Simulation summary

Compound & Space group & System & Functional & Remark & Average DOS within approximately ±0.4 eV of the Fermi level [states/eV per atom] \\
\hline
Ba3Mg6Pt3Ag2Au & Fmm2 & +1.5% biaxial strain in the (010) plane & PBEsol & doubtful: the average over energy may be far from the value at the Fermi level itself, and can even change the other way & 0.434 \\